Simulation summary

Compound, System, Theory, Remark, Result
bare zinc-blende ZnS(110), "C atom (bonded to 2 C and N) of intact adsorbed aniline, coverage 0.82 per nm²", r²SCAN on r²SCAN+rVV10 geometries, -, "Q_Bader of C (ground state) 0.27 e; Bader charge on C in the core-hole state, including the charge of the hole -0.86 e; ΔN_Bader of the adsorbate (core-hole state minus ground state, overestimates charge transfer) 0.16"
"bare NiSi(010), in the setting Pnma, whose b is the shortest axis", "C atom (bonded to 3 H and N; one of 2 alike) of intact adsorbed SiH3(NMe2), coverage 0.89 per nm²", r²SCAN on r²SCAN+rVV10 geometries, "the thin slab distorts; the surface is metastable, as it has a lower form", "Q_Bader of C (ground state) 0.28 e; Bader charge on C in the core-hole state, including the charge of the hole -0.81 e; ΔN_Bader of the adsorbate (core-hole state minus ground state, overestimates charge transfer) 0.49; range of initial-state C 1s core-level shifts among like atoms (max − min) 0.06 eV"
OH-terminated amorphous InGaZnO4 (6.9 OH nm⁻²), "C atom (in C8H23N2Si; bonded to 2 H, N and C; one of 4 alike) of reacted SiH2(NEt2)2 (turned into C8H23N2Si (with H from the slab, on Ga and O)), coverage 0.43 × 10¹⁴ cm⁻²", r²SCAN on r²SCAN+rVV10 geometries, "one small patch, and a learned potential made the glass; the surface is metastable, as it has a lower form; other products may be lower", "Q_Bader of C (ground state) 0.30 e; Bader charge on C in the core-hole state, including the charge of the hole -0.77 e; ΔN_Bader of the adsorbate (core-hole state minus ground state, overestimates charge transfer) 0.10; range of initial-state C 1s core-level shifts among like atoms (max − min) 0.16 eV"
amorphous Ta2O5 with 4.7 OH per nm², "C atom (in C4H14N2OZr; bonded to 3 H and N; one of 4 alike) of the adsorbed product of the step O-Zr(NMe2)3* + H2O → O-Zr(NMe2)2(OH)* + HNMe2 (earlier: Zr(NMe2)4 binds at O-H and loses NMe2 as HNMe2), coverage 0.79 per nm²", r²SCAN on r²SCAN+rVV10 geometries, "one small patch, and a learned potential made the glass; the surface is metastable, as it has a lower form; one NMe2 had taken a further hydrogen beforehand, which the equation doesn't show; the product may have lower forms", "Q_Bader of C (ground state) 0.31 e; Bader charge on C in the core-hole state, including the charge of the hole -0.80 e; ΔN_Bader of the adsorbate (core-hole state minus ground state, overestimates charge transfer) 0.09; range of initial-state C 1s core-level shifts among like atoms (max − min) 0.26 eV"
clean rutile TiO2(110), "C atom (in C5H7O2; bonded to 3 H and C; one of 2 alike) of reacted acetylacetone (enol) (split into C5H7O2 (on Ti) and H (on O)), coverage 0.87 × 10¹⁴ cm⁻²", r²SCAN on r²SCAN+rVV10 geometries, other products may be lower, "Q_Bader of C (ground state) -0.03 e; Bader charge on C in the core-hole state, including the charge of the hole -1.13 e; ΔN_Bader of the adsorbate (core-hole state minus ground state, overestimates charge transfer) 0.17"
(101) face of alpha-cristobalite SiO2 carrying 4.9 hydroxyls per square nanometre as single silanols, "C atom (in C2H6OSSb; bonded to 3 H and C) of the adsorbed product of the step O-Sb(OEt)2* + H2S → O-Sb(OEt)(SH)* + EtOH (earlier: Sb(OEt)3 binds at O-H and loses OEt as EtOH), coverage 0.61 × 10¹⁴ cm⁻²", r²SCAN on r²SCAN+rVV10 geometries, the product may have lower forms, Q_Bader of C (ground state) 0.07 e
bare Ir(111), "C atom (bonded to O and 2 C; one of 3 alike) of intact adsorbed Ir(acac)3, coverage 0.63 per nm²", r²SCAN on r²SCAN+rVV10 geometries, "a charge-transfer final state, so the main line may lie higher", "Bader charge on C in the core-hole state, including the charge of the hole -0.47 e; ΔN_Bader of the adsorbate (core-hole state minus ground state, overestimates charge transfer) 0.93"
"hydroxylated wurtzite ZnO(10-10), with 3.0 terminal OH, 3.0 bridging OH and 3.0 H2O per nm²", "C atom (in C4H10AlO; bonded to 3 H and C; one of 2 alike) of the adsorbed product of the step O-H* + AlMe2(OiPr) → O-AlMe(OiPr)* + CH4, coverage 0.75 per nm²", r²SCAN on r²SCAN+rVV10 geometries, the product may have lower forms, "Q_Bader of C (ground state) 0.06 e; Bader charge on C in the core-hole state, including the charge of the hole -1.13 e; ΔN_Bader of the adsorbate (core-hole state minus ground state, overestimates charge transfer) 0.09"
bare Cu(110), "C atom (in CH3; bonded to 3 H, and to 2 Cu of the surface) of the adsorbed product of the step AlMe3 → AlMe2* + Me*, coverage 0.93 per nm²", r²SCAN on r²SCAN+rVV10 geometries, the product may have lower forms, "Q_Bader of C (ground state) -0.33 e; Bader charge on C in the core-hole state, including the charge of the hole -1.18 e; ΔN_Bader of the adsorbate (core-hole state minus ground state, overestimates charge transfer) 0.68"
"Si0.5Ge0.5(100)-p(2×2) (clean, asymmetric-dimer model)", "C atom (in C2H5; bonded to 3 H and C) of reacted GaEt3 (split into C4H10Ga (on Ge) and C2H5 (on Si)), coverage 0.82 × 10¹⁴ cm⁻²", r²SCAN on r²SCAN+rVV10 geometries, one random arrangement of the alloy; other products may be lower, "Q_Bader of C (ground state) 0.00 e; Bader charge on C in the core-hole state, including the charge of the hole -1.12 e; ΔN_Bader of the adsorbate (core-hole state minus ground state, overestimates charge transfer) 0.15"
4H-silicon carbide, "H_{i}–S_{C} pair, 4H polytype, +1 charge state, C site with 4 Si neighbors at 1.89 Å", DFT-r2SCAN, -, average net Bader charge of 3 carbon atoms at a distance of 3.7 Å from the defect centre -2.73 e; Bader charge of one Si atom 4.3 Å from the defect center 2.73 e; Bader charge of one C atom 4.8 Å from the defect center -2.73 e; Bader charge of one C atom 4.9 Å from the defect center -2.73 e
bare Pt(111), "C atom (in C2H5Ga; bonded to 3 H and C) of reacted GaEt3 (split into C2H5Ga (on Pt) and 2 × C2H5 (on Pt)), coverage 0.94 per nm²", r²SCAN on r²SCAN+rVV10 geometries, "other products may be lower; a charge-transfer final state, so the main line may lie higher", "Bader charge on C in the core-hole state, including the charge of the hole -1.10 e; ΔN_Bader of the adsorbate (core-hole state minus ground state, overestimates charge transfer) 0.62"